formula & space group & system & theory & remark & result \\
\hline
a-HfO2 with an OH site density of 6.7 sites/nm² & - & reaction MoCl5 → MoCl4* + Cl* at a full inhibitor layer of butanethiol (bound by BuSH + OH* → C4H9S* + H2O; 3.3 per nm²), surface cell area 1.19 nm², p = 10 Pa & transition-state theory on optB88-vdW//r2SCAN+rVV10 & not checked against measurements; from a constrained structure, not a true saddle; one patch of a glass that a learned potential made; other bonds change too; the product can fall back, so it assumes a further step that takes 1 s; with estimated vibrations & log10 of the net rate per site in s⁻¹, ignoring competing reactions (250 °C) -7.8; log10 of the net rate per site in s⁻¹, ignoring competing reactions (400 °C) -8.6; log10 of the net rate per site in s⁻¹, ignoring competing reactions (550 °C) -9.6 \\
a free-standing (110) film of 6 cation layers cut from tetragonal (P42/nmc) ZrO2 & - & indexed on a 3.6 × 3.6 × 5.2 Å cell, at +3% biaxial strain, bare, held to its symmetry & r2SCAN+rVV10 & not checked against measurements; keeps its phase only while its symmetry is held; the k-mesh can miss a band edge & ionisation energy (mean of both faces) 7.02 eV; electron affinity (mean of both faces) 3.74 eV; calculated band gap (counting any surface states) 3.28 eV \\
crystalline SnF4 & I4/mmm & etch reaction SnF4(s) + Hhfac(g) → SnF3(hfac)(g) + HF(g) & RPBE//r2SCAN+rVV10 & only r2SCAN+rVV10 has a lab check's verdict & overall reaction energy per atom removed 0.43 eV \\
gas-phase reaction SiH2Cl2 + HN(CH3)2 → SiHCl2N(CH3)2 + H2 & - & - & CCSD(T)//ωB97X-D3(BJ) & the same calculation in ωB97M-V missed its lab check on activation energies & activation enthalpy at 298 K (from separated reactants, singlet path) 118.8 kJ/mol \\
Ru(10-10) with one top-layer Ru atom replaced by N & - & structural relaxation displaces nitrogen from the site & rev-vdW-DF2 & this method missed its lab check on pure metals; metastable, as the impurity lies lower away from the site & substitution energy (N taken from gaseous NH3 minus 3/2 H2, Ru returned to solid Ru) 1.51 eV; segregation energy (from the like site 4.6 Å deep, negative if this site is favored) -2.54 eV \\
conversion of surface-bound cyclo[CCHCH2CHCHCHCH2CH] to cyclo[CCCH2CHCHCHCH2CH] by O adatoms, with OH* as co-product, on Rh(111) & - & - & rev-vdW-DF2 & - & C-H distance in the transition state (breaking bond) 1.42 Å; H-O distance in the transition state (forming bond) 1.21 Å; magnitude of the transition state's imaginary frequency (rigid slab) 1460 cm-1; net Bader charge on the adsorbate in the transition state -0.92 e; zero-point correction to the forward barrier -0.15 eV \\
clean c-TaN(100) with a distorted structure & - & surface Ta atom (bonded to H and 5 N; 0.5 Å below the adsorbate-free surface's top heavy atom) beside reacted AsH3 (split into AsH2 (on Ta) and H (on Ta)), coverage 0.65 × 10¹⁴ cm⁻² & r2SCAN on r2SCAN+rVV10 geometries & the thin slab distorts; the surface is metastable, as it has a lower form; other products may be lower & Bader charge of Ta (ground state) 2.01 e; Bader charge of Ta (with the core hole, counting its charge) 1.48 e \\
clean Si(001)-(2×1) surface & - & band of the antisymmetric Si-H stretch of SiH2 bonded to C and Si (one mode per cell) at the reacting site after the step Si2H6(g) → Si2H5* + H* (at the two atoms of one dimer (bare Si and bare C)), 2.4 nm² surface cell & PBEsol & the product may have lower forms & mean length of the stretching bonds 1.503 Å \\
Cu & #225 & free-standing 3.1 nm thick (111) film, 15 layers of atoms, upper face decorated with ordered nitrogen adatoms (9 nm⁻²), J ∥ [1-21], T = 300 K & RPBE on rescaled r2SCAN geometries & not checked against measurements & ballistic conductance per width 36.0 G₀/nm; ballistic conductance per cross-sectional area 0.877 ×10¹⁵ S/m²; ratio to the bulk's ballistic conductance per area 0.817; ratio to the bulk's conductivity (at the same constant relaxation time) 0.615; ratio to the clean film's ballistic conductance (along the same crystal direction) 0.850 \\
amorphous phase of Ta2O5 & - & reaction Ta-O + NH3 → Ta-NH2 + H-O of one molecule with one Ta-O bond, with the unreacted molecule adjacent to a single typical 2.07 Å bond, target Ta 6-fold coordinated by O, leaving O 3-fold by Ta at 106° and 106° to the bond & r2SCAN+rVV10 & a learned potential made the glass; other bonds change too & Bader charge of the attacked Ta 2.94 e; Bader charge of the leaving O -1.22 e; Bader charge of the molecule's N -1.35 e; Bader charge of the transferred H 0.52 e \\
scandium-doped wurtzite GaN, 25% of cation sites, column-ordered along the c direction & - & no applied stress or strain, modeled with a Ga36Sc12N48 cell & r2SCAN & not checked against measurements & longitudinal sound speed along c at open circuit 7.51 km/s \\
Si in place of one Ru atom 4.2 Å below the Ru/Si-terminated CsCl-type RuSi(110) surface & - & - & rev-vdW-DF2 & - & height of Si above the clean surface's top atoms -4.06 Å; displacement of Si from the lattice site 0.19 Å; distance from Si to the nearest Si 2.59 Å; distance from Si to the nearest Ru 2.63 Å; Bader charge of Si 0.12 e; largest displacement of a host atom 0.17 Å \\
hydroxyl-covered α-Al2O3(0001) with terminal OH at 5.1/nm² and bridge-bonded OH at 5.1/nm² & - & band of the O-H stretch of OH bonded to three Al (7 modes per cell), 1.4 nm² surface cell & r2SCAN+rVV10 & - & mean length of the stretching bonds 0.973 Å; Cartesian force constant between the bond's two atoms (along the bond) 44.4 eV/Å² \\
oxygen vacancy defect in an amorphous Al2O3 capacitor with top and bottom W(110) electrodes & - & 1.4 Å from the outermost atomic plane of the electrode at interface 1, coordinated by 1 Al and 3 W, 8.8×10¹³ cm⁻² & r2SCAN & one site in one model; another form of the defect shifts it differently; only its sign was checked against measurements & shift of the electron barrier (positive if the effective work function rises) -0.34 eV \\
Si(001)-2×1 with H background coverage around the reaction site and one As atom just beneath that site & - & reaction Si2H6(g) → SiH3* + SiH3* (dissociative adsorption) at the two atoms of one dimer (bare Si and bare Si), 2.36 nm² supercell & transition-state theory on RPBE//r2SCAN+rVV10 & r2SCAN+rVV10 missed its lab check on barriers; a lower path may exist & log10 of the rate of crossing the barrier in s⁻¹ (from the gas at 1 Torr, per free site, 400 °C) -8.0; log10 of the rate of crossing the barrier in s⁻¹ (from the gas at 1 Torr, per free site, 600 °C) -5.5; log10 of the rate of crossing the barrier in s⁻¹ (from the gas at 1 Torr, per free site, 800 °C) -3.9; log10 of the rate of crossing the barrier in s⁻¹ (from the gas at 1 Torr, per free site, 1000 °C) -2.8 \\
wurtzite AlN with Mg on 16.7% of the cation sites and Ti on 16.7% of the cation sites & - & stress-free, one quasi-random Al32Mg8Ti8N48 cell & r2SCAN+rVV10 & - & density 3.324 g/cm³; effective polar phonon frequency (perpendicular to c) 627 cm-1; effective polar phonon frequency (along c) 549 cm-1 \\
copper atom replacing tin in a free-standing 1T-SnS2 monolayer & - & - & rev-vdW-DF2 & not checked against measurements & formation energy when neutral (from fcc Cu and α-Sn) 2.39 eV \\
4H-SiC & - & F in an interstitial position adjacent to a Si monovacancy, 4H polytype, charge -1, spin 1, on the hexagonal site of Si, about Cs symmetry, nucleus: Si with 4 C at 1.82 to 1.90 Å, 1.82 Å from the atom with the most spin & DD-PBE0 on HSE06 geometries & the isotropic part lacks core polarization & isotropic ²⁹Si hyperfine coupling a 10.8 MHz; axial ²⁹Si hyperfine coupling b (A∥ = a + 2b) 0.25 MHz \\
a-InGaZnO4 obtained at a quenching rate of 270 K ps⁻¹ & - & O vacancy (charge +1; the missing O was bonded to 1 In and 2 Zn; nearest metals Zn at 1.9 Å, Zn at 2.0 Å, In at 2.7 Å, Ga at 3.6 Å and Zn at 3.6 Å) & HSE06 & not checked against measurements; a learned potential made the glass & energy relative to the mean of the two neighbouring charge states (positive if this form is never stable) 0.24 eV \\
fluorinated β-Ga2O3 (010) surface with an F coverage of 11.6 nm⁻² & - & ligand transfer F* + AlCl(CH3)2 → Cl* + AlF(CH3)2, which hands Cl to a top Ga atom (originally bonded to 3 F and 2 O; already with 1 Cl in place of as many F), 1.37 nm² supercell & ωB97M-V//r2SCAN+rVV10 & r2SCAN+rVV10 missed its lab check on barriers; a higher saddle may lie on the way; the surface is metastable, as it has a lower form & activation barrier (from the adsorbed state) 0.41 eV; transition-state energy (relative to the separated reactants) -1.67 eV \\
GaN & - & Mg substituting for Ga adjacent to B substituting for Ga, q = -1, point group C1 & PBEsol at r2SCAN's lattice & - & bond length B-N (the shortest at the defect) 1.596 Å \\
cyclo[C(CH3)(O)CHCHCHCHCH](ads) → CH3C(O)CHCHCHCHCH(ads) on Mo(110) & - & - & optB88-vdW//rev-vdW-DF2 & the same calculation in rev-vdW-DF2 missed its lab check & activation barrier from the adsorbed reactant 0.52 eV \\
reactant complex of the gas-phase abstraction CuI + H → Cu + HI & - & spin doublet & ωB97X-D3(BJ) & - & Cu-I distance (bond that the reaction breaks) 2.39 Å; Cu-I Mayer bond order (bond that the reaction breaks) 1.08; H-I distance (bond that the reaction forms) 3.57 Å; H-I Mayer bond order (bond that the reaction forms) 0.07 \\
gas-phase fragmentation of the SO2F⁻ anion to SOF⁻ and atomic oxygen & - & - & ωB97M-V//ωB97X-D3(BJ) & not checked against measurements & dissociation energy at 0 K 6.14 eV \\
unpassivated CuO(111) surface & - & ligand transfer O* + NbF5 → O-NbF4* + F*, which hands F to a top Cu atom (originally bonded to 3 O), 1.39 nm² supercell & HSE06-D3(BJ)//r2SCAN+rVV10 & not checked against measurements; r2SCAN+rVV10 distorts this crystal's cell & adsorption energy before reaction (negative if bound) -2.52 eV; reaction energy (from the separated reactants to the product) -2.38 eV \\
interstitial B at the coincidence interface of C54 TiSi2(001) with two sheets of graphene & - & one solute atom per 0.59 nm², matched at 1:4 surface cells, rotated by 0.1°, graphene strained by -2.8% and -3.4%, with a the shortest axis and c the longest & rev-vdW-DF2 & not checked against measurements; an idealized interface, with no sites tried inside the graphene & segregation energy from an interstitial site in bulk TiSi2 (negative if bound) (most stable site) -0.06 eV \\
Ir(cyclo-CCH2CH2CHCHCH2CH2CH)* → Ir* + cyclo-CCH2CH2CHCHCH2CH2CH* on Ir(211) & - & - & r2SCAN+rVV10//rev-vdW-DF2 & the same calculation in rev-vdW-DF2 missed its lab check; a much lower path may exist & activation barrier from the adsorbed reactant 1.94 eV \\
dissociative electron ionisation of an isolated IrBr3 molecule into IrBr2⁺, atomic bromine and 2 outgoing electrons & - & - & PBE0-D3(BJ)//ωB97X-D3(BJ) & not checked against measurements; a ground state's spin is unsure & thermochemical threshold energy at 0 K 11.60 eV \\
OH-covered SiO2 (0001) surface (α-quartz model) with 9.7 silanediol-type hydroxyls per nm², counted as OH & - & etch step (*O)2Si(OH)2 + HCl(g) → (*O)SiCl(OH)2 + *OH (HCl breaking the Si-O back bond), 1.44 nm² supercell & r2SCAN+rVV10 & not checked against measurements & adsorption energy before reaction (negative if bound) -0.29 eV; reaction energy (from the separated reactants to the product) 0.94 eV; reaction energy (from the separated reactants to the product, at the best site found) 0.33 eV \\
O vacancy with added NH near the interface of amorphous HfO2 on amorphous InGa3Zn2O8 & - & in the amorphous InGa3Zn2O8, 0.7 Å away from interface 1 & HSE06 & one site in one model; the passivant doesn't stay bonded at the defect; this method missed its lab check & isotropic N-14 hyperfine coupling of the atom with the most spin (charge state +3) 32.7 MHz \\
NiSi & #62 & 0.2 atomic percent excess silicon & PBEsol + dilute-defect thermodynamics & the same calculation in r2SCAN missed its lab check on diffusion in compounds & effective activation energy at 300 °C of diffusion by the Si vacancy, formation plus migration (along b) 3.73 eV; effective activation energy at 300 °C of diffusion by the Ni antisite-vacancy pair, formation plus migration (along b) 7.65 eV; effective activation energy at 300 °C of diffusion by the divacancy, formation plus migration (along b) 3.35 eV; effective activation energy at 300 °C of diffusion by the Ni interstitial, formation plus migration (along b) 4.48 eV; effective activation energy at 300 °C of diffusion by the Si interstitial, formation plus migration (along b) 2.81 eV \\
clean TiN(100) with adsorbed SiHCl3 & - & intact molecule, surface coverage 0.86 nm^-2 & r2SCAN+rVV10 & at best metastable, as a reacted form is lower in r2SCAN+rVV10 & shortest bond from adsorbate Cl to surface Ti 2.58 Å; shortest bond from adsorbate H to surface Ti 2.16 Å; shortest bond from adsorbate Si to surface N 1.72 Å; largest change in Si-Cl bond length on adsorption 0.237 Å; largest change in Si-H bond length on adsorption 0.073 Å \\